| Crystal | Symmetry | Case | Functional | Calculated bandgap [eV] |
|---|---|---|---|---|
| CaB₂Se₄ | #66 | cell parameters taken from CaB₂S₄ | HSE06 | 1.95 |